DFT results

Compound  Symmetry  Theory  Remark  Formation energy [eV per atom]
InAl$_{5}$N$_{6}$  Cm  PET-MAD-S 1.6 (machine-learned potential)  -  -1.35
SnGe$_{2}$O$_{6}$  C222  RPBE  -  -1.36
ScAl$_{3}$O$_{6}$  R-3  r2SCAN+D3(BJ)  doubtful: it includes the strain energy of another functional's geometry  -3.36
Al$_{4}$PAsSb$_{2}$  Ama2  r²SCAN  doubtful: it includes the strain energy of another functional's geometry  -0.43
HfZrGe$_{2}$O$_{8}$  C2/m  PBE  -  -2.48
Ge3Si5C4  P3m1  PBEsol  -  0.40
CdPb$_{3}$O$_{4}$  P4mm  MACE-MPA-0+D3(BJ) (machine-learned potential)  -  -1.16
MnFeTi$_{2}$O$_{6}$  R3  vdW-DF2  not the ground state; doubtful: it includes the strain energy of another functional's geometry  -2.63